Computed values

Compound, Symmetry, System, Method, Remark, Result
Ca2LaRuO6, Pc, "Cl substituting for O (site 4 of 6), 1 in 24", HSE12s, not the ground state; doubtful, computed largest energy gap near the Fermi level 1.653 eV
NiAu4Ag, "P4/mmm, no. 123", -, EAM (force field), -, lowest Γ-point phonon frequency excluding acoustic modes (imaginary reported as negative) 44.39 1/cm
YSc4In2N7, "C2/m, no. 12", "Lu incorporated on the Sc sublattice (site 1 of 2), 8.33% Lu", HSE06, -, computed largest energy gap near the Fermi level 1.938 eV; computed HOMO-LUMO energy gap ΔEHL 1.938 eV
Ge2Si3C3, Pm, "Al substituting for C (site 1 of 3), 1 in 12", LDA, doubtful: it includes the strain energy of another functional's geometry, ΔE_sub 1.29 eV
NiAuSnBi(11-20) surface, "P3m1, no. 156", 8.4 Å film, HSE06, -, electron work function 4.50 eV
Ga3AlN3P, "P3m1, no. 156", "neutral Ga-site vacancy (site 4 of 6), 48-atom cell", LDA, -, electronic DOS in a window of about ±0.4 eV centered on the Fermi energy 0.169 states/eV per atom
Ti3MnO8, Cm, -, LDA, -, net magnetization 0.25 Bohr magnetons per atom
Co8Ni, I4/mmm, -, r2SCAN, -, a-axis length 7.441 Å; lattice parameter c 3.510 Å
YCo2AlC, Cmcm, "(100) surface, 5.7 Å film", r2SCAN, -, average nearest-neighbor distance 2.017 Å; film thickness measured between the outermost atomic centers 3.944 Å; shortest interatomic distance d_min 1.696 Å
Sc2SbSe, "Pnma, no. 62", -, optPBE-vdW, -, electronic DOS in a window of about ±0.4 eV centered on the Fermi energy 0.535 states/eV per atom
Ba2CoB2O6(100) surface, "C2/m, no. 12", 12.5 Å film, HISS, not the ground state, net magnetization 0.27 Bohr magnetons per atom
TaNbCN, "P3m1, no. 156", -, r2SCAN, -, electronic DOS in a window of about ±0.4 eV centered on the Fermi energy 0.498 states/eV per atom
Hg8MgCdSe8Te2, C2, -, PBEsol, -, computed band gap 0.00 eV
TaRuCo(10-10) surface, "P63/mmc, no. 194", 10.9 Å film, r2SCAN, -, net magnetization 0.09 Bohr magnetons per atom
alpha-SrCN2, -, -, WC, -, computed largest energy gap near the Fermi level 3.688 eV; computed HOMO-LUMO energy gap ΔEHL 3.688 eV
FeNiGe4, Cmmm, -, r2SCAN, -, a-axis length 8.027 Å; b 8.046 Å; lattice parameter c 3.142 Å; D_calc 6.628 g cm⁻³; average nearest-neighbor distance 2.295 Å; mean bond length at the Ni site for 6-fold coordination 2.324 Å
Mg5Y(10-10) surface, "R32, no. 155", 6.4 Å film, r2SCAN, doubtful: it includes the strain energy of another functional's geometry, surface energy γ 0.71 J/m²
Y5PdCu4, "P4/mmm, no. 123", "neutral Pd-site vacancy, 40-atom cell", PBEsol, -, electronic DOS in a window of about ±0.4 eV centered on the Fermi energy 0.761 states/eV per atom
La8Zn, "I4/mmm, no. 139", -, PBEsol, -, ΔHf 0.00 eV per atom
Ti3Ni2Si4, "C2/m, no. 12", -, LDA, -, electronic DOS in a window of about ±0.2 eV centered on the Fermi energy 0.506 states/eV per atom
NiAuSn6(10-10) surface, "R-3, no. 148", 9.2 Å film, PBEsol, -, electronic DOS in a window of about ±0.2 eV centered on the Fermi energy 0.446 states/eV per atom
NiAu2Zn, "P4mm, no. 99", -, PET-OMat-S (machine-learned potential), -, mean atomic volume 15.1 Å³ per atom
Bi6TeO12, "R-3, no. 148", -, B3LYP, -, computed largest energy gap near the Fermi level 4.192 eV; computed HOMO-LUMO energy gap ΔEHL 4.192 eV
Y2Pt8P, "Cm, no. 8", "neutral Pt-site vacancy (site 2 of 5), 33-atom cell", r2SCAN, -, electronic DOS in a window of about ±0.4 eV centered on the Fermi energy 0.447 states/eV per atom